DFT results

With r2SCAN+rVV10, we obtain for a surface Ti atom (bonded to 5 O, and to O of the adsorbate; 1.3 Å below the adsorbate-free surface's top heavy atom; one of 2 alike) beside reacted acetic acid (split into C2H3O2 (on Ti) and H (on O)) on clean (110) face of TiO2 in the rutile structure (adsorbed at a surface density of 0.87 × 10¹⁴ per cm²) (remark: other products may be lower) a shortest bond length Ti-O of 1.93 Å, a longest bond length Ti-O of 1.96 Å and a bond length Ti-O (to the adsorbate) of 2.04 Å.